First-principles data

[GGA-PBEsol] Ag4 Pt5 in No. 87: calculated band gap = 0.0 eV
[mBJ] Hf1 Se1 Si1 in No. 129, +1% biaxial strain in the (100) plane: calculated band gap = 0.0 eV